Calculated properties

Au2LaPdPt2 in No. 65
functional: r²SCAN
calculated density: 14.59 g/cc
cohesive energy (E_coh): 5.05 eV/atom
DOS at the Fermi level: 0.403 per eV per atom

B2CRe2U in No. 71
functional: r²SCAN
calculated density: 14.19 g/cc
formation energy ΔEcp relative to the most competing phases: 135 meV/atom
cohesive energy (E_coh): 7.02 eV/atom
DOS at the Fermi level: 0.38 per eV per atom

potassium borohydride (KBH4) in No. 160
functional: r²SCAN
calculated density: 1.08 g/cc
formation energy ΔEcp relative to the most competing phases: 17 meV/atom
cohesive energy (E_coh): 3.17 eV/atom
measured: KBH4 (Fm-3m): density = 1.178 g/cm³

CuPtTe3 in R3m
functional: GGA-PBE
calculated density: 8.12 g/cc
formation energy ΔEcp relative to the most competing phases: 36 meV/atom
cohesive energy (E_coh): 3.49 eV/atom
DOS at the Fermi level: 0.36 per eV per atom

InI in Cmcm
functional: r2SCAN+rVV10
calculated density: 5.58 g/cc
cohesive energy (E_coh): 2.57 eV/atom
measured: density = 5310 kg/m³, cohesive energy = 2.35 eV per atom

Al3Ga2Ge4 in No. 164
functional: r²SCAN
calculated density: 5.24 g/cc
formation energy ΔEcp relative to the most competing phases: 286 meV/atom
cohesive energy (E_coh): 3.27 eV/atom
DOS at the Fermi level: 0.39 per eV per atom

lithium borocarbide (LiBC) in No. 194
functional: r²SCAN
calculated density: 2.17 g/cc
cohesive energy (E_coh): 5.58 eV/atom

Ba4Pt3Si in No. 38
functional: r²SCAN
calculated density: 7.73 g/cc
formation energy ΔEcp relative to the most competing phases: 124 meV/atom
cohesive energy (E_coh): 4.51 eV/atom
DOS at the Fermi level: 0.73 per eV per atom

MgZrOs2 in Fm-3m
functional: r2SCAN+rVV10
calculated density: 12.79 g/cc
formation energy ΔEcp relative to the most competing phases: 287 meV/atom
cohesive energy (E_coh): 6.29 eV/atom
DOS at the Fermi level: 1.02 per eV per atom

delta-GaSe in P63mc
functional: r2SCAN+rVV10
calculated density: 5.03 g/cc
formation energy ΔEcp relative to the most competing phases: -90 meV/atom
cohesive energy (E_coh): 3.54 eV/atom
measured: GaSe (hexagonal, layered): density = 5.03 g/cm³

BiTaO4 in P21
functional: r2SCAN+D3
calculated density: 9.20 g/cc
measured: BiTaO4 (phase not stated): density = 9.149 g/cm³ (from XRD lattice parameters)

silver tetraiodozincate (Ag2ZnI4) in No. 31
functional: r2SCAN+rVV10
calculated density: 5.38 g/cc
formation energy ΔEcp relative to the most competing phases: 7 meV/atom
cohesive energy (E_coh): 2.41 eV/atom

cubic perovskite SrCrO3 in Pm-3m
functional: r2SCAN+U
calculated density: 5.60 g/cc
formation energy ΔEcp relative to the most competing phases: 46 meV/atom
DOS at the Fermi level: 0.57 per eV per atom

AsHgNaRu in No. 129
functional: GGA-PBEsol
calculated density: 7.88 g/cc
DOS at the Fermi level: 0.37 per eV per atom

Fe3Ru4Ge in Im-3m
functional: GGA-PBE
calculated density: 10.15 g/cc
formation energy ΔEcp relative to the most competing phases: 55 meV/atom
cohesive energy (E_coh): 5.70 eV/atom
DOS at the Fermi level: 0.92 per eV per atom

yttrium dichloride (YCl2) in No. 12
functional: r2SCAN+D4
calculated density: 3.40 g/cc
DOS at the Fermi level: 0.292 per eV per atom

AlCaHSi in No. 156
functional: r2SCAN+rVV10
calculated density: 2.31 g/cc
formation energy ΔEcp relative to the most competing phases: 4 meV/atom
cohesive energy (E_coh): 3.76 eV/atom

F4Li2Mg in No. 12
functional: rev-vdW-DF2
calculated density: 2.40 g/cc

fcc lanthanum trihydride
functional: r²SCAN
calculated density: 5.42 g/cc
formation energy ΔEcp relative to the most competing phases: 6 meV/atom
measured: density = 5.14 g/cm³ (powder)

CsGa2SbSe2 in No. 115
functional: r2SCAN+rVV10
calculated density: 5.20 g/cc
cohesive energy (E_coh): 3.26 eV/atom

K2O3Sn2 in No. 155
functional: r²SCAN
calculated density: 4.06 g/cc
formation energy ΔEcp relative to the most competing phases: 5 meV/atom
cohesive energy (E_coh): 3.98 eV/atom
measured: K2O3Sn2 (rhombohedral, R-3m): density = 3.98 g/cm³

Ba3Lu4O24P6 in No. 4
functional: r²SCAN
calculated density: 5.16 g/cc
formation energy ΔEcp relative to the most competing phases: 42 meV/atom
cohesive energy (E_coh): 6.21 eV/atom

AlBO4Sn in No. 62
functional: r²SCAN
calculated density: 4.60 g/cc
formation energy ΔEcp relative to the most competing phases: -26 meV/atom
cohesive energy (E_coh): 6.03 eV/atom

BiTl in No. 221
functional: r²SCAN
calculated density: 11.13 g/cc
formation energy ΔEcp relative to the most competing phases: 145 meV/atom
cohesive energy (E_coh): 2.06 eV/atom
DOS at the Fermi level: 0.58 per eV per atom

F6GaTa in No. 225
functional: r²SCAN
calculated density: 3.26 g/cc
formation energy ΔEcp relative to the most competing phases: 50 meV/atom
cohesive energy (E_coh): 5.04 eV/atom

molybdenum trioxide (MoO3) in No. 5
functional: r2SCAN+rVV10
calculated density: 4.41 g/cc
formation energy ΔEcp relative to the most competing phases: 17 meV/atom
cohesive energy (E_coh): 5.71 eV/atom
measured: MoO3 (Pnma): density = 4.69 g/cm³ (298 K); MoO3 (rhombic, Pnma): cohesive energy = 5.5367 eV per atom (0 K)

Co3Sc2Si in No. 166
functional: GGA-PBE
calculated density: 5.99 g/cc
formation energy ΔEcp relative to the most competing phases: 19 meV/atom
cohesive energy (E_coh): 5.24 eV/atom
DOS at the Fermi level: 0.98 per eV per atom

HfPd5 in No. 189
functional: r²SCAN
calculated density: 12.64 g/cc
formation energy ΔEcp relative to the most competing phases: 39 meV/atom
cohesive energy (E_coh): 5.08 eV/atom
DOS at the Fermi level: 0.26 per eV per atom

CuLiMoO4 in No. 82
functional: r2SCAN+D4
calculated density: 4.18 g/cc
formation energy ΔEcp relative to the most competing phases: 71 meV/atom

AuBeC2N3 in No. 59
functional: r2SCAN+rVV10
calculated density: 4.60 g/cc
formation energy ΔEcp relative to the most competing phases: 548 meV/atom
cohesive energy (E_coh): 5.19 eV/atom

TeZr3 in No. 82
functional: r2SCAN+rVV10
calculated density: 7.32 g/cc
formation energy ΔEcp relative to the most competing phases: -21 meV/atom
cohesive energy (E_coh): 5.71 eV/atom
DOS at the Fermi level: 0.70 per eV per atom

NaSnSe2 in R-3m
functional: r2SCAN+rVV10
calculated density: 5.06 g/cc
formation energy ΔEcp relative to the most competing phases: 39 meV/atom
cohesive energy (E_coh): 3.29 eV/atom
DOS at the Fermi level: 0.49 per eV per atom